Simulation summary

Q: What does HSE06 give for neutral S on the Se site in a sheet of Ga2SeS (32-atom cell)?
A: The ionization energy is 6.51 eV.

Task: estimate the LDA result for a film with its surfaces parallel to the (101) planes of dihafnium silicide (about 10 Å thick, with Al for the outermost Si).
Answer: work function 3.97 eV

Q: What does PBEsol give for Hg2AlIn3Te8 (#5)?
A: The mean distance from Al to its 4 nearest neighbours is 2.647 Å and the mean distance from In to its 4 nearest neighbours is 2.801 Å.

Q: What does PBEsol give for the (110) surface plane of pyrite-type zinc diselenide (#205) (6.6 Å film)?
A: The ionization energy is 5.06 eV.

Task: estimate the r²SCAN result for the (110) surface plane of CaBi2 (#63) (9.1 Å film) (remark: doubtful: it includes the strain energy of another functional's geometry).
Answer: surface energy 0.53 J/m²

Q: What does PBEsol give for the (100) surface plane of CuTiGe (#63) (5.6 Å film)?
A: The density of states within about 0.2 eV of the Fermi level is 0.822 states/eV per atom.

Q: What does PBEsol give for Zn on the Au site (site 2 of 2) in Au3Cu3Sn2 (#38) (8.33% Zn)?
A: The density of states within about 0.4 eV of the Fermi level is 0.288 states/eV per atom.

Q: What does AM05 give for Al on the Si site in hafnium silicate (#119) (under +1% of biaxial strain in the (001) plane (on the ordered crystal's own axes), 1 in 4)?
A: The net spin moment of the cell is 0.998 μB and the largest spin moment on one atom is 0.138 μB.

Task: estimate the PBEsol result for Li3Ga2AlO6 (#12).
Answer: theoretical smallest direct gap 4.708 eV

Q: What does HSE06@PBE give for the (0001) surface of beta-Ge3N4 (P63/m) (7.8 Å film)?
A: The theoretical band gap is 1.86 eV.

Task: estimate the LDA result for the (100) surface plane of K2PtH4 (#139) (5.7 Å film) (remark: doubtful: it includes the strain energy of another functional's geometry).
Answer: surface energy 0.30 J/m²

Task: estimate the AM05 result for P substituting for S (1-fold site) in a sheet of As2SSe2 (25% P) (remark: doubtful).
Answer: work function 4.97 eV